First-principles data

Q: What does r²SCAN give for Au4SnSb3 (space group No. 221)?
A: The volume-normalised absorption cross-section of a small spherical particle in water over 400–700 nm is 6.8 μm²/μm³ and the volume-normalised absorption cross-section of a small spherical particle in water over 700–1350 nm is 1.9 μm²/μm³.

Task: estimate the r²SCAN result for CaIrAl2 (space group Cmcm).
Answer: volume-normalised absorption cross-section of a small spherical particle in water over 400–700 nm 26 μm²/μm³ and volume-normalised absorption cross-section of a small spherical particle in water over 700–1350 nm 6.2 μm²/μm³

Task: estimate the r²SCAN result for Y4Ni2Ru (space group No. 12).
Answer: volume-normalised absorption cross-section of a small spherical particle in water over 400–700 nm 15 μm²/μm³ and volume-normalised absorption cross-section of a small spherical particle in water over 700–1350 nm 6.4 μm²/μm³

Q: What does r²SCAN give for Mg8RhBi2 (space group No. 12)?
A: The volume-normalised absorption cross-section of a small spherical particle in water over 400–700 nm is 13 μm²/μm³ and the volume-normalised absorption cross-section of a small spherical particle in water over 700–1350 nm is 4.5 μm²/μm³.

Task: estimate the r²SCAN result for UNi2B2C (space group No. 139).
Answer: volume-normalised absorption cross-section of a small spherical particle in water over 400–700 nm 17 μm²/μm³ and volume-normalised absorption cross-section of a small spherical particle in water over 700–1350 nm 5.4 μm²/μm³

Q: What does r²SCAN give for Sc4MgGa3 (space group No. 166)?
A: The volume-normalised absorption cross-section of a small spherical particle in water over 400–700 nm is 14 μm²/μm³ and the volume-normalised absorption cross-section of a small spherical particle in water over 700–1350 nm is 3.3 μm²/μm³.

Q: What does r²SCAN give for Pd3Cu2B (space group Cmmm)?
A: The volume-normalised absorption cross-section of a small spherical particle in water over 400–700 nm is 22 μm²/μm³ and the volume-normalised absorption cross-section of a small spherical particle in water over 700–1350 nm is 5.5 μm²/μm³.

Task: estimate the r2SCAN+rVV10 result for NbWSeS3 (space group Pm).
Answer: volume-normalised absorption cross-section of a small spherical particle in water over 400–700 nm 3.7 μm²/μm³ and volume-normalised absorption cross-section of a small spherical particle in water over 700–1350 nm 3.5 μm²/μm³

Task: estimate the r²SCAN result for ZnIn6Sn2 (space group No. 12).
Answer: volume-normalised absorption cross-section of a small spherical particle in water over 400–700 nm 3.8 μm²/μm³ and volume-normalised absorption cross-section of a small spherical particle in water over 700–1350 nm 0.97 μm²/μm³

Q: What does r2SCAN+rVV10 give for As10Te3 (space group No. 166)?
A: The volume-normalised absorption cross-section of a small spherical particle in water over 400–700 nm is 7.0 μm²/μm³ and the volume-normalised absorption cross-section of a small spherical particle in water over 700–1350 nm is 2.3 μm²/μm³.

Task: estimate the r²SCAN result for tetragonal Heusler Rh2FeSb.
Answer: volume-normalised absorption cross-section of a small spherical particle in water over 400–700 nm 12 μm²/μm³ and volume-normalised absorption cross-section of a small spherical particle in water over 700–1350 nm 6.1 μm²/μm³

Q: What does r²SCAN give for NbRhPtCu (space group No. 119)?
A: The volume-normalised absorption cross-section of a small spherical particle in water over 400–700 nm is 8.6 μm²/μm³ and the volume-normalised absorption cross-section of a small spherical particle in water over 700–1350 nm is 3.7 μm²/μm³.

Task: estimate the r²SCAN result for La6ON5 (space group No. 12).
Answer: volume-normalised absorption cross-section of a small spherical particle in water over 400–700 nm 8.8 μm²/μm³ and volume-normalised absorption cross-section of a small spherical particle in water over 700–1350 nm 16 μm²/μm³

Task: estimate the r²SCAN result for Sc2RhPt (space group Fm-3m).
Answer: volume-normalised absorption cross-section of a small spherical particle in water over 400–700 nm 26 μm²/μm³ and volume-normalised absorption cross-section of a small spherical particle in water over 700–1350 nm 6.2 μm²/μm³

Task: estimate the r²SCAN result for TiRhPtIn (space group No. 119).
Answer: volume-normalised absorption cross-section of a small spherical particle in water over 400–700 nm 8.6 μm²/μm³ and volume-normalised absorption cross-section of a small spherical particle in water over 700–1350 nm 4.0 μm²/μm³

Q: What does r²SCAN give for BaInGa (space group No. 187)?
A: The volume-normalised absorption cross-section of a small spherical particle in water over 400–700 nm is 15 μm²/μm³ and the volume-normalised absorption cross-section of a small spherical particle in water over 700–1350 nm is 5.8 μm²/μm³.